r²SCAN run on Cs2Sr2STe2 [C2/m] finished: isotropic shear modulus μ (Hill approximation) = 6.27 GPa, Hill-averaged Young's modulus = 16.28 GPa, Poisson's ratio (Voigt–Reuss–Hill average) = 0.299, speed of sound (longitudinal, polycrystalline) = 2.435 km/s, transverse sound velocity vt of the polycrystalline aggregate = 1.305 km/s, Debye temperature ΘD from the average sound velocity = 120.3 K
optB88-vdW run on KAuC2 [P4/mmm], (110) surface, 6.0 Å film finished: ionization potential = 5.25 eV
r2SCAN+SOC run on BaAuGa2 intermetallic [Cmcm], (001) slab, 7.2 Å thin film finished: work function = 2.95 eV
r2SCAN+D3(BJ)-ATM run on La4Ir3Cu [Pmm2], neutral Ir vacancy (site 2 of 3), 32-atom cell, from the pure elements (remark: doubtful: it includes the strain energy of another functional's geometry) finished: formation enthalpy = 1.17 eV
PBEsol run on Pd3Au4Bi [I4/mmm], neutral Pd vacancy (next to 8 Au and 4 Bi), 32-atom cell finished: near-Fermi-level density of states (DOS, window half-width ≈ 0.4 eV) = 0.486 states/eV per atom
HSE06 run on Tl3ClBr2(010) [Immm], 13.0 Å thin film finished: average nearest-neighbour interatomic distance = 3.107 angstrom, film thickness t from the outermost nuclear positions = 10.11 angstrom, shortest nearest-neighbor distance = 2.993 angstrom
PBEsol run on platinum nickel germanide (Pt3Ni4Ge4) [P3m1], neutral V(Ni) (next to 6 Ge, 3 Ni and 4 Pt), supercell of 33 atoms finished: near-Fermi-level density of states (DOS, window half-width ≈ 0.4 eV) = 0.492 states/eV per atom
mBJ run on Ba2SnSiS6 [C2] finished: electron effective mass m* = 0.83 m₀
r²SCAN run on MnPd12Au3 [P4/mmm], Zn substituting for Pd (site 5 of 5), 1 in 24 (remark: doubtful) finished: total spin magnetic moment of the cell = 11.37 μ_B
r2SCAN-L run on post-perovskite MgSiO3, Cr(Si), 25% Cr substitution (remark: doubtful) finished: theoretical largest gap near EF = 1.047 eV; vs lab value: undoped MgSiO3 (enstatite, Pbca): band gap = 8.8 eV (300 K, normal-incidence specular reflectance)
rVV10 run on α-MoO3 [Pnma], Se substituting for O (site 3 of 3), 2.08% Se (remark: doubtful: the cell isn't fully relaxed) finished: theoretical largest gap near EF = 1.044 eV, theoretical energy separation between the highest filled and lowest empty states = 1.044 eV; vs lab value: undoped MoO3 (Pnma): optical gap = 3.05 eV (approximate)
r2SCAN+rVV10 run on orthorhombic LuFeO3 [Pnma], (100) surface, 5.5 Å film finished: theoretical E_gap = 0.59 eV; vs lab value: bulk LuFeO3 (orthorhombic perovskite, Pnma): optical gap = 2.06 eV (powder, direct-transition Tauc fit, UV-vis absorbance)